Co5Ir3Si8 [Cm, no. 8] | MACE-MPA-0 (machine-learned potential) | lowest optical phonon at the zone centre (negative if imaginary) 55.48 cm⁻¹
SnCuAg2 [Fm-3m, no. 225] | PET-OMat-S (machine-learned potential) | lowest optical phonon at the zone centre (negative if imaginary) 81.88 cm⁻¹
Ge2CO6 [C222, no. 21] | r2SCAN+rVV10 | lowest optical phonon at the zone centre (negative if imaginary) -189.2 cm⁻¹
PtNa2O2 [Immm, no. 71], +2.4% biaxial strain in the (001) plane | DFT-LDA | lowest optical phonon at the zone centre (negative if imaginary) 140.3 cm⁻¹
ZnAgZrC2 [I-4m2, no. 119] | MACE-MPA-0 (machine-learned potential) | lowest optical phonon at the zone centre (negative if imaginary) 56.58 cm⁻¹
PbZnCl6, sheet | CHGNet 0.3.0 (machine-learned potential) | lowest optical phonon at the zone centre (negative if imaginary) 55.66 cm⁻¹
Hg3GaN [Pm-3m] | DFT (PBEsol) | lowest optical phonon at the zone centre (negative if imaginary) 10.16 cm⁻¹
GaSc5N6 [P2/m, no. 10] | PET-MAD-S 1.6 (machine-learned potential) | lowest optical phonon at the zone centre (negative if imaginary) 79.34 cm⁻¹
Sc2In3N5 [R-3m, no. 166] | DFT (PBEsol) | lowest optical phonon at the zone centre (negative if imaginary) 77.33 cm⁻¹
Zr3Ag [Pm-3m], -1% biaxial strain in the (001) plane | MACE-MPA-0 (machine-learned potential) | lowest optical phonon at the zone centre (negative if imaginary) 97.45 cm⁻¹
B2NP [Cmm2], at 1.5 GPa | PBE+D3(BJ) | lowest optical phonon at the zone centre (negative if imaginary) 47.40 cm⁻¹
GeSi3O8 [Immm, no. 71], +2.25% shear strain between [010] and [100] | DFT (PBEsol) | lowest optical phonon at the zone centre (negative if imaginary) 198.1 cm⁻¹
InScN2 [Pna2_1, no. 33] | PET-MAD-S 1.6+D3(BJ) (machine-learned potential) | lowest optical phonon at the zone centre (negative if imaginary) 99.13 cm⁻¹
InGaAlSb3 [Cm] | PET-OMAD-S+D3(BJ) (machine-learned potential) | lowest optical phonon at the zone centre (negative if imaginary) 42.31 cm⁻¹
Al2InN3 [P3m1, no. 156], +3% uniaxial strain along [11-20] | DFT (PBE) | lowest optical phonon at the zone centre (negative if imaginary) 105.3 cm⁻¹
Al2GaAsSb2 [P3m1, no. 156] | DFT-LDA | lowest optical phonon at the zone centre (negative if imaginary) 43.68 cm⁻¹
ScYLa2O6 [P3m1, no. 156] | MACE-MPA-0 (machine-learned potential) | lowest optical phonon at the zone centre (negative if imaginary) -51.67 cm⁻¹
AgBa2Sb [Fm-3m, no. 225], +3.38% shear strain between [110] and [001] | DFT (PBE) | lowest optical phonon at the zone centre (negative if imaginary) 50.11 cm⁻¹
wurtzite InSb, +1.6% uniaxial strain along [1-100] | DFT (PBE) | lowest optical phonon at the zone centre (negative if imaginary) 30.79 cm⁻¹
lambda-LaBO3, at 3 GPa | SevenNet-0 (machine-learned potential) | lowest optical phonon at the zone centre (negative if imaginary) 91.01 cm⁻¹
GeBi2S2Te2 [I-4m2] | PET-MAD-S 1.6 (machine-learned potential) | lowest optical phonon at the zone centre (negative if imaginary) -167.2 cm⁻¹
hcp Ru [P63/mmc], +1% biaxial strain in the (0001) plane, other dimensions held | EAM (force field) | lowest optical phonon at the zone centre (negative if imaginary) 176.6 cm⁻¹
PdLi [P-6m2, no. 187], +1.5% biaxial strain in the (10-10) plane | DFT (PBEsol) | lowest optical phonon at the zone centre (negative if imaginary) 172.5 cm⁻¹
CaC2-type SrC2, +3% uniaxial strain along [110], other dimensions held | DFT (PBEsol) | lowest optical phonon at the zone centre (negative if imaginary) 160.8 cm⁻¹